DFT results

DFT-HSE06 gives barium titanium niobium oxide (BaTi2Nb2O6) [#65] a computed HOMO-LUMO gap of 0.037 eV.
DFT (LDA) predicts that a neutral Mg-on-Li antisite (next to 4 Li and 4 Si) in Li2MgSi [F-43m] (64-atom cell) has a computed HOMO-LUMO gap of 0.000 eV.
BEEF-vdW predicts that Ba2SrNBi [#123] has a computed HOMO-LUMO gap of 0.000 eV.
GAM gives a niobium substitutional on hafnium (Nb(Hf)) (site 3 of 4) in ordered HfS0.25Se1.75 [#6] (1 of 8 replaced) a computed HOMO-LUMO gap of 0.000 eV.
DD-RSH-CAM gives a neutral H interstitial in RbScCr2O8 [C2/m] (48-atom cell) a computed HOMO-LUMO gap of 5.280 eV, a total spin magnetic moment of the cell of 1 μB and a largest atomic spin magnetic moment of 1.196 μB.
DFT-HSE06 gives a cobalt substitutional on aluminum (Co(Al)) in RuAl2 intermetallic [#139] (1 of 32 replaced) (remark: doubtful: the moment doesn't fit the electron count, so bands are partly filled on this k-mesh) a computed HOMO-LUMO gap of 0.000 eV, a total spin magnetic moment of the cell of 1.5 μB and a largest atomic spin magnetic moment of 1.750 μB.
OFR2 gives a neutral phosphorus-on-gallium antisite (P(Ga)) (site 4 of 4) in ordered In0.2Ga0.8P0.8As0.2 [#160] (supercell of 30 atoms) a computed HOMO-LUMO gap of 0.140 eV.
HISS gives a silicon substitutional on arsenic (Si(As)) in Co2AsO4Cl [#11] (1 of 4 replaced) a computed HOMO-LUMO gap of 1.862 eV, a total spin magnetic moment of the cell of 25 μB and a largest atomic spin magnetic moment of 3.092 μB.
LAK predicts that a neutral silicon vacancy defect (Vac(Si)) (site 1 of 5) in GeSi11 [#21] (supercell of 24 atoms) has a computed HOMO-LUMO gap of 0.000 eV.
DFT-HSE06 predicts that a silver substitutional on cadmium (Ag(Cd)) (site 2 of 2) in cadmium aluminum bismuth oxide (Cd2AlBiO6) [#146] (1 of 8 replaced) has a computed HOMO-LUMO gap of 1.169 eV, a total spin magnetic moment of the cell of 1 μB and a largest atomic spin magnetic moment of 0.505 μB.
GAM gives a lead substitutional on indium (Pb(In)) (next to 1 As and 3 P) in Ga4In2PAs5 [#156] (1 of 8 replaced) (remark: doubtful: the moment doesn't fit the electron count, so bands are partly filled on this k-mesh) a computed HOMO-LUMO gap of 0.000 eV.
optB88-vdW predicts that a neutral sulfur vacancy defect (Vac(S)) (site 1 of 7) in ordered Hf0.25Zr0.75S1.75Se0.25 [#156] (supercell of 36 atoms) (remark: doubtful: the moment doesn't fit the electron count, so bands are partly filled on this k-mesh) has a computed HOMO-LUMO gap of 0.000 eV.
DFT-HSE06 predicts that a neutral Sr vacancy (6-fold site) in Sr4Te3 [R-3m] (28-atom cell) has a computed HOMO-LUMO gap of 0.000 eV and a largest atomic spin magnetic moment of 0.050 μB.
AM05 gives a selenium substitutional on phosphorus (Se(P)) (8-fold site) in cesium zinc phosphide (CsZn4P3) [#123] (1 of 12 replaced) a computed HOMO-LUMO gap of 0.000 eV.
DD-r2SCANH predicts that a neutral barium vacancy defect (Vac(Ba)) in ZnBaOS [#29] (supercell of 32 atoms) (remark: doubtful) has a computed HOMO-LUMO gap of 1.393 eV.
N12-SX predicts that a neutral Bi vacancy in NaFe2BiO6 [R3] (40-atom cell) has a computed HOMO-LUMO gap of 0.000 eV, a total spin magnetic moment of the cell of 29 μB and a largest atomic spin magnetic moment of 3.191 μB.
optB86b-vdW gives potassium cadmium zinc arsenide (KCd2Zn2As3) [#166] a computed HOMO-LUMO gap of 0.000 eV.
HISS predicts that a neutral oxygen vacancy defect (Vac(O)) (site 5 of 8) in magnesium indium tin oxide (Mg3In2SnO8) [#8] (supercell of 28 atoms) has a computed HOMO-LUMO gap of 1.519 eV.
DFT-HSE06 predicts that a sulfur substitutional on arsenic (S(As)) in ordered InP0.25As0.25Sb0.5 [#38] (1 of 4 replaced) has a computed HOMO-LUMO gap of 0.000 eV.
GFN1-xTB (tight binding) predicts that C substituting for S in PtS [P42/m] (1 in 16) (remark: doubtful: this method may have relaxed the cell to another structure than the given one) has a computed HOMO-LUMO gap of 0.000 eV.
mBEEF gives In7AlSb8 [Amm2] a computed HOMO-LUMO gap of 0.000 eV.
DFT-PBEsol predicts that a neutral manganese-on-selenium antisite (Mn(Se)) in copper manganese indium selenide (CuMn2InSe4) [#121] (supercell of 32 atoms) (remark: doubtful: the moment doesn't fit the electron count, so bands are partly filled on this k-mesh) has a computed HOMO-LUMO gap of 0.000 eV.
SCAN+rVV10 gives a tantalum substitutional on cadmium (Ta(Cd)) in Cd2GeAs4 [#62] (1 of 8 replaced) a computed HOMO-LUMO gap of 0.000 eV.
WC gives Be substituting for Al in Ga3AlPAs3 [Pc] (1 in 4) a computed HOMO-LUMO gap of 0.000 eV.